{"compound": "L12 YAl3", "method": "PBEsol", "ρ(300 K) for 8 nm × 8 nm wire [micro-ohm cm]": 29.0}
{"compound": "rhombohedral TiMoH4", "space_group": "#166", "method": "PBEsol", "ρ(300 K) for 8 nm × 8 nm wire [micro-ohm cm]": 26.0, "phonon-limited resistivity–density product at 300 K [μΩ cm g/cm³]": 130.4}
{"compound": "tetragonal MgAl", "space_group": "#129", "method": "PBEsol", "ρ(300 K) for 8 nm × 8 nm wire [micro-ohm cm]": 10.5}
{"compound": "cubic ReGa4", "space_group": "#229", "method": "PBEsol", "ρ(300 K) for 8 nm × 8 nm wire [micro-ohm cm]": 80.2}
{"compound": "rhombohedral Li6TlPo", "space_group": "#166", "method": "PBEsol", "ρ(300 K) for 8 nm × 8 nm wire [micro-ohm cm]": 63.2}
{"compound": "tetragonal BaNiSn3", "space_group": "#107", "method": "PBEsol", "ρ(300 K) for 8 nm × 8 nm wire [micro-ohm cm]": 38.2}
{"compound": "CaNi3Zn2", "space_group": "P6/mmm", "method": "PBEsol", "ρ(300 K) for 8 nm × 8 nm wire [micro-ohm cm]": 9.4}
{"compound": "La3SiCl3", "space_group": "Pm-3m", "method": "PBEsol", "ρ(300 K) for 8 nm × 8 nm wire [micro-ohm cm]": 71.9}
{"compound": "cubic Li2PdAl", "space_group": "#216", "method": "PBEsol", "ρ(300 K) for 8 nm × 8 nm wire [micro-ohm cm]": 18.6}
{"compound": "tetragonal Sc2BC2", "space_group": "#139", "method": "PBEsol", "ρ(300 K) for 8 nm × 8 nm wire [micro-ohm cm]": 17.3, "phonon-limited resistivity–density product at 300 K [μΩ cm g/cm³]": 62.0}
{"compound": "orthorhombic La5ThAl2", "space_group": "#38", "method": "PBEsol", "ρ(300 K) for 8 nm × 8 nm wire [micro-ohm cm]": 186.7}
{"compound": "NaIn2", "space_group": "Cmcm", "method": "PBEsol", "ρ(300 K) for 8 nm × 8 nm wire [micro-ohm cm]": 26.9}
{"compound": "hexagonal ZrNbAlC", "space_group": "#187", "method": "PBEsol", "ρ(300 K) for 8 nm × 8 nm wire [micro-ohm cm]": 49.7}
{"compound": "cubic La3AlCl3", "space_group": "#221", "method": "PBEsol", "ρ(300 K) for 8 nm × 8 nm wire [micro-ohm cm]": 77.0}
{"compound": "orthorhombic CaZn", "space_group": "#63", "method": "PBEsol", "ρ(300 K) for 8 nm × 8 nm wire [micro-ohm cm]": 18.0, "phonon-limited resistivity–density product at 300 K [μΩ cm g/cm³]": 62.3}
{"compound": "rhombohedral Hf2C", "space_group": "#166", "method": "PBEsol", "ρ(300 K) for 8 nm × 8 nm wire [micro-ohm cm]": 35.3}